DFT results

crystal	symmetry	case	method	remark	result
sinoite (disilicon dinitride oxide)	-	substitutional Mo on the Si site	DD-RSH-CAM	-	transition level above valence band (-1/-2) 6.99 eV; transition level below conduction band (-1/-2) 1.14 eV; transition level above valence band (-2/-3) 7.17 eV; transition level below conduction band (-2/-3) 0.97 eV
wurtzite-kesterite ZnAg$_2$SiS$_4$	-	substitutional N on the S site, site 2a at 0.61 0.13 0.01	DD-RSH-CAM	-	transition level above valence band (+2/+1) 0.21 eV; transition level below conduction band (+2/+1) 3.33 eV; transition level above valence band (+1/0) 0.60 eV; transition level below conduction band (+1/0) 2.94 eV; transition level above valence band (0/-1) 0.67 eV; transition level below conduction band (0/-1) 2.87 eV
o-hafnium oxide	Pca2$_1$, orthorhombic	substitutional Ti on the Hf site next to the H interstitial	r²SCAN	-	transition level above valence band (+2/+1) -0.16 eV; transition level above valence band (+1/0) 2.98 eV; transition level above valence band (0/-2) 3.49 eV; transition level above valence band (-2/-3) 4.41 eV
SnBa$_2$	Pnma, orthorhombic	Sn vacancy	HSE06	further charges may be stable	transition level above valence band (+2/+1) 0.34 eV; transition level below conduction band (+2/+1) 0.02 eV; transition level above valence band (+1/0) 0.36 eV; transition level below conduction band (+1/0) 0.00 eV
CaMg$_3$C$_4$O$_{12}$	R32, rhombohedral	H interstitial	DD-RSH-CAM	-	transition level above valence band (+1/-1) 5.76 eV; transition level below conduction band (+1/-1) 4.38 eV
In$_2$Sr$_3$P$_4$	Pnnm, orthorhombic	P vacancy, site 4g at 0.24 0.57 0	DD-RSH-CAM	-	transition level above valence band (+1/0) 1.03 eV; transition level below conduction band (+1/0) 0.40 eV; transition level above valence band (0/-1) 1.21 eV; transition level below conduction band (0/-1) 0.22 eV
InBa$_2$SbO$_6$	Fm$\bar{3}$m, cubic	substitutional W on the Sb site	HSE06	-	transition level above valence band (+1/0) 2.62 eV; transition level below conduction band (+1/0) 0.00 eV
wurtzite aluminum nitride	-	substitutional Ge on the Al site next to a N vacancy	HSE06	Ge_Al–v_N(+4) may not be converged; at or just beyond a band edge in HSE06	transition level above valence band (+4/+3) -0.07 eV; transition level below conduction band (+4/+3) 5.67 eV
RbH2PO3	P21/c	Tb on Rb's site, site 4e at 0.05 0.02 0.23	HSE06	further charges may be stable; 4f levels left out	transition level above valence band (+2/0) 5.02 eV; transition level below conduction band (+2/0) 3.08 eV
indium niobate	C2/m, monoclinic	Nb self-interstitial	HSE06	-	transition level above valence band (+5/+4) 2.41 eV; transition level below conduction band (+5/+4) 2.65 eV; transition level above valence band (+4/+3) 2.74 eV; transition level below conduction band (+4/+3) 2.31 eV; transition level above valence band (+3/+2) 3.09 eV; transition level below conduction band (+3/+2) 1.96 eV
orthorhombic palladium disulfide	Pbca, orthorhombic	substitutional P on the S site	r²SCAN+rVV10 with HSE06 band edges	-	transition level above valence band (0/-1) 0.06 eV; transition level below conduction band (0/-1) 0.79 eV
AgTlTe	Pnma, orthorhombic	Ag-on-Tl antisite	r²SCAN+rVV10 with HSE06 band edges	-	transition level above valence band (0/-2) 0.87 eV; transition level below conduction band (0/-2) 0.22 eV
stannite Cu2ZnSiTe4	I-42m	N on Te's site	HSE06	-	transition level above valence band (0/-1) 0.04 eV; transition level below conduction band (0/-1) 1.10 eV
CaFe2O4-type strontium yttrium oxide	-	Y vacancy, site 4c at 0.08 0.25 0.39	HSE06	further charges may be stable	transition level above valence band (+1/-2) 1.07 eV; transition level below conduction band (+1/-2) 4.27 eV; transition level above valence band (-2/-3) 1.52 eV; transition level below conduction band (-2/-3) 3.82 eV
olivine-type Mg2SiS4	Pnma	Si on Mg's site, site 4a at 0 0 0	HSE06	-	transition level above valence band (+2/+1) 1.68 eV; transition level below conduction band (+2/+1) 2.35 eV; transition level above valence band (+1/0) 1.85 eV; transition level below conduction band (+1/0) 2.17 eV
Nb$_2$ZrZnO$_8$	P2, monoclinic	substitutional Nd on the Zn site	r²SCAN with HSE06 band edges	further charges may be stable; 4f levels left out	transition level above valence band (+1/0) 4.16 eV; transition level below conduction band (+1/0) 0.70 eV